{"formula": "substitutional C on one Si site 2.7 Å below the Si-terminated IrSi(011) surface", "case": "lattice constants ordered b < a < c, carbon displaced from the site upon relaxation", "xc": "r2SCAN+rVV10 on rescaled rev-vdW-DF2 geometries", "remark": "the same calculation in rev-vdW-DF2 missed its lab check on pure metals", "substitutional incorporation energy (C supplied by gaseous CH₄ minus 2 H₂, displaced Si going to crystalline Si) [eV]": 4.71, "ΔE_seg (this site minus the equivalent site at 4.5 Å depth) [eV]": -0.72}